Computed values

Formula & Symmetry & Case & Method & Remark & Result \\
\hline
W$_{3}$MoTe$_{7}$Se & Pm & isolated sheet, number of layers: 1 & PBE+D3(BJ) & - & avg. NN distance r$_{NN}$ 2.712 Å; vertical distance between the top and bottom atoms 10.73 Å; a 3.441 Å; unit-cell parameter b 6.197 Å \\
HfV$_{3}$O$_{8}$ & Pmmm & - & PET-OMat-S (machine-learned potential) & - & volume 11 Å³/atom \\
(11-20)-oriented Zn$_{2}$SeTe surface & R3m & 8.4 Å slab & PET-MAD-S 1.6 (machine-learned potential) & - & surface energy σ 0.3 J/m^2 \\
(100)-oriented MgZn$_{2}$S$_{2}$Se surface & I-4m2 & 6.0 Å slab & DFT (PBE) & - & avg. NN distance r$_{NN}$ 2.361 Å; film thickness (nucleus to nucleus) 4.359 Å; minimum interatomic distance 2.304 Å \\
(010)-oriented MgGeAs$_{2}$ surface & Pna2$_{1}$ & 4.2 Å slab & HSE06@PBE & - & ionization energy 5.8 eV \\
A7 Sb & - & point defect Sn$_\text{Sb}$, 1 in every 32 substituted & DFT (PBEsol) & doubtful: it includes the strain energy of another functional's geometry & energy of substitution -0.1 eV \\
(100)-oriented ZrOSe surface & P4/nmm & 3.6 Å slab & r2SCAN meta-GGA & - & electron affinity 4.3 eV \\
Ge$_{4}$Si & I-4m2 & point defect Mn$_\text{Si}$, 1 in every 6 substituted & DFT (PBEsol) & - & energy of substitution 2.0 eV \\
Ga$_{2}$Al$_{4}$AsPSb$_{4}$ & P3m1 & - & PET-OMat-S+D3(BJ) (machine-learned potential) & - & volume 26 Å³/atom \\
(11-20)-oriented wurtzite MgTe surface & - & 4.6 Å slab & r2SCAN meta-GGA & doubtful: it includes the strain energy of another functional's geometry & surface energy σ 0.3 J/m^2 \\
L12 MgAg3 & Pm-3m & (111) surface, 7.1 Å film & r2SCAN+D4 & - & D(E) averaged from about 0.2 eV below to about 0.2 eV above E$_{F}$ 0.447 states/eV per atom \\
CaTi2S4 & P2/m & Pb substituting for Ti (site 2 of 2), 25% Pb & vdW-DF2 & - & D(E) averaged from about 0.4 eV below to about 0.4 eV above E$_{F}$ 0.528 states/eV per atom \\